Computed values

We ran PBEsol on K4Na4Si3GeAs8 in C2 (remark: doubtful) and found that its average electron effective mass is 0.92 mₑ. When luzonite-type InGa3P4 in P-43m is calculated with PBEsol, the average electron effective mass is 0.12 mₑ. When Al7InP3As2Sb3 in Pm is calculated with r2SCAN, the average electron effective mass is 0.30 mₑ. When Cs3RbH4 in Pm-3m, #221 is calculated with PBE+D3, the average electron effective mass is 0.49 mₑ. We ran rev-vdW-DF2 on a 2D sheet of BN (boron nitride) in Fmm2, #42 (1 layer) and found that its average electron effective mass is 0.96 mₑ. When BaPCl in Cc is calculated with LAK (remark: doubtful), the average electron effective mass is 0.51 mₑ. We ran PBE on Lu4AlGa3O12 in R3, #146 and found that its average electron effective mass is 0.34 mₑ. When ZrSiC2 in R3m, #160 is calculated with LDA, the average electron effective mass is 0.50 mₑ. When KBi4O6I in P6/mmm, #191 is calculated with RPBE, the average electron effective mass is 0.32 mₑ. When InTeI in P21/c is calculated with revPBE+D3(BJ), the average electron effective mass is 1.30 mₑ. When HfZr3O8 in Amm2, #38 is calculated with PBE+U, the average electron effective mass is 0.83 mₑ. We ran LDA on Bi3SbSeTe5 in Cm, #8 (remark: doubtful: the gap is so narrow that the bands may be inverted) and found that its average electron effective mass is 0.10 mₑ. When Na3LiO2 in Pn-3m, #224 is calculated with PBEsol+D3(BJ), the average electron effective mass is 0.38 mₑ. When Ga4AlAsPSb3 in P1, #1 is calculated with r2SCAN, the average electron effective mass is 0.19 mₑ. When GeSnSi4N8 in Pm, #6 is calculated with PBE, the average electron effective mass is 0.41 mₑ. When SrMgAlTaO6 in F-43m is calculated with r2SCAN, the average electron effective mass is 0.40 mₑ.